Simulation summary

We ran r²SCAN on Hf3Ti2TaN6 [C2/m] and found that its net moment is 0.00 μB/atom.

We ran r²SCAN on Ca3GeN3 [R-3, rhombohedral] and found that its net moment is 0.00 μB/atom.

When CuYCa2 [Cmcm, orthorhombic] is calculated with r²SCAN, the net moment is 0.00 μB/atom.

When VSi2 [Ccce, orthorhombic] is calculated with r²SCAN, the net moment is 0.00 μB/atom.

We ran r²SCAN on BeTe [F-43m] and found that its net moment is 0.00 μB/atom.

We ran r²SCAN on y-Y2Si2O7 and found that its net moment is 0.00 μB/atom.

We ran r²SCAN on In3TbF6 [R3, rhombohedral] (remark: 4f moments left out) and found that its net moment is 0.00 μB/atom.

We ran r2SCAN+U on FeSbO3 [Cm, monoclinic] and found that its net moment is 0.00 μB/atom.